Computed values

| Formula | Case | Functional | Remark | Result |
|---|---|---|---|---|
| formation of Mo(N(CH3)2)* and N(CH3)2* from Mo(N(CH3)2)2* on the Mo(110) slab | - | optB88-vdW//rev-vdW-DF2 | the same calculation in rev-vdW-DF2 missed its lab check | activation barrier from the adsorbed reactant 0.99 eV |
| reaction Ru(CH3C(CH2)CHC(CH2)CH2)(EtCp)* → Ru(EtCp)* + CH3C(CH2)CHC(CH2)CH2* on Ru(10-15) | - | r2SCAN+rVV10//rev-vdW-DF2 | the same calculation in rev-vdW-DF2 missed its lab check | activation barrier from the adsorbed reactant 0.15 eV |
| the reaction Ir(CH2CHCH2)* → Ir(CH2CCH2)* + H* on Ir(111) | - | optB88-vdW//rev-vdW-DF2 | the same calculation in rev-vdW-DF2 missed its lab check | activation barrier from the adsorbed reactant 1.07 eV |
| the reaction C2H5* → CH3CH* + H* on Ni(111) | - | optB88-vdW//rev-vdW-DF2 | the same calculation in rev-vdW-DF2 missed its lab check | activation barrier from the adsorbed reactant 0.47 eV |
| reaction Co(iPr-amd)2* → Co(CH3CH(CH3)NC(CH2)NCH(CH3)CH3)(iPr-amd)* + H* on Si-terminated CoSi2(111) | iPr-amd: N,N'-diisopropylacetamidinate | rev-vdW-DF2 | this method missed its lab check | activation barrier from the adsorbed reactant 0.81 eV; energy of the transition state relative to the gas-phase reactant -1.83 eV |
| H abstraction from adsorbed cyclo[CH2CH2CH2CH2CH2CH2CH2CH2] giving adsorbed cyclo[CH2CH2CH2CH2CH2CH2CH2CH] and adsorbed H on Al-terminated θ-CuAl2(001) | - | r2SCAN+rVV10//rev-vdW-DF2 | the same calculation in rev-vdW-DF2 missed its lab check | activation barrier from the adsorbed reactant 1.40 eV; energy of the transition state relative to the gas-phase reactant 0.87 eV |
| reaction Ni(dmap)* → Ni* + dmap* on Ni/Si-terminated NiSi(111) | dmap: 1-dimethylamino-2-propoxide | r2SCAN+rVV10//rev-vdW-DF2 | the same calculation in rev-vdW-DF2 missed its lab check | activation barrier from the adsorbed reactant 1.18 eV |
| carbon-depositing step CCC* → C2* + C* on the (211) face of rhodium | - | RPBE//rev-vdW-DF2 | - | activation barrier from the adsorbed reactant 1.01 eV |
| step c-[CH2CH2CH2CH2CH2CH2CH2CH2](ad) → c-[CH2CH2CH2CH2CH2CH2CH2CH](ad) + H(ad) on the Si-terminated (011) facet of PtSi (b < a < c) | - | RPBE//rev-vdW-DF2 | the reactant is unbound in this method, so this means little | activation barrier from the adsorbed reactant 1.44 eV |
| reaction MoH2(cyclo[CCHCHCHCH])(Cp)* → MoH2(Cp)* + cyclo[CCHCHCHCH]* on Si-terminated Mo3Si(110) | - | r2SCAN+rVV10//rev-vdW-DF2 | the same calculation in rev-vdW-DF2 missed its lab check | activation barrier from the adsorbed reactant 0.86 eV |
| formation of Mo(NH2)Cl2* and HCl* from Mo(HCl)(NH2)Cl2* on the Mo/N-terminated (001) facet of β-phase Mo2N | - | RPBE//rev-vdW-DF2 | the barrier may be far too high, as the path may not begin at the reactant's lowest pose; further bonds break past the saddle | activation barrier from the adsorbed reactant 0.58 eV |
| reaction Ta((CH3)3CNH)(NH3)* → Ta((CH3)3CNH2)(NH2)* on N-terminated ε-TaN(10-11) | - | optB88-vdW//rev-vdW-DF2 | the same calculation in rev-vdW-DF2 missed its lab check | activation barrier from the adsorbed reactant 1.08 eV |
| reaction Ti(CH3C(CH3)O)* → Ti* + CH3C(CH3)O* on Si-terminated C49-TiSi2(021) (axes a < c < b) | - | rev-vdW-DF2 | this method missed its lab check; the saddle has no imaginary mode on a rigid slab | activation barrier from the adsorbed reactant 1.30 eV |
| decomposition of surface-bound SiHCH3 to surface-bound CH3 and SiH on silicon-terminated NiSi2(111) | - | optB88-vdW//rev-vdW-DF2 | the same calculation in rev-vdW-DF2 missed its lab check | activation barrier from the adsorbed reactant 1.33 eV |
| C2H4* → CH2CH* + H* on the Si-terminated (10-11) surface of hexagonal MoSi2 | - | r2SCAN+rVV10//rev-vdW-DF2 | the same calculation in rev-vdW-DF2 missed its lab check | activation barrier from the adsorbed reactant 0.83 eV; energy of the transition state relative to the gas-phase reactant -0.86 eV |